DFT results

Task: estimate the r2SCAN meta-GGA result for an O atom (bonded to 2 In, 1 Ga and 1 Zn; 3.09 Å from the defect) at interstitial H (charge +1; as a hydroxyl; nearest metals Ga at 2.5 Å, Zn at 2.5 Å, Zn at 2.7 Å, Ga at 2.7 Å and Ga at 2.8 Å) in a-InGaZnO4 (remark: such values missed their lab check; a learned potential made the glass; includes a lasting rearrangement of the glass).
Answer: NQCC C_Q for ¹⁷O 2.41 MHz and asymmetry parameter of the nuclear quadrupole interaction 0.68